First-principles data

crystal & space group & functional & crystallographic density D_x [g/cm³] \\
\hline
monoclinic Sr₁₀Ca & C2/m & r2SCAN & 2.48 \\